Calculated properties

[r²SCAN+D3(BJ)] Pt4ZrS5Se5 (space group P3m1, #156): volume = 20.7 Å³/atom